First-principles data

amorphous InGaZnO4 (cooled at 270 K/ps), In atom (neighbours O at 2.09, 2.12, 2.20, 2.20, 2.27 and 2.29 Å; nearest metal Ga at 3.05 Å; 3.47 Å from the defect) at an O vacancy holding one H (charge 0; as H on metal; the missing O was bonded to 1 In, 1 Ga and 2 Zn; nearest metals Ga at 1.9 Å, Zn at 2.4 Å, Zn at 2.5 Å, In at 2.9 Å and Ga at 3.4 Å)
functional: LAK on r2SCAN geometries
remark: a learned potential made the glass; this form is never the stable one in HSE06
spin-up minus spin-down s-electron count in the atomic PAW sphere: 0.002 electrons
p-electron spin moment of the atom within its PAW sphere: 0.004 electrons
atomic d spin population ρd within the PAW radius: 0.001 electrons